Calculated properties

We ran PBEsol on a P_S center in zinc sulfide in I-4m2, tetragonal (doped with 12.5% phosphorus and biaxially strained by -1% in the (001) plane) and found that its theoretical width of the largest electronic gap close to EF is 1.716 eV and its theoretical energy separation between the highest filled and lowest empty states is 0.000 eV. In experiments on undoped ZnS (zincblende, F-43m), the band gap is 3.8 eV (direct).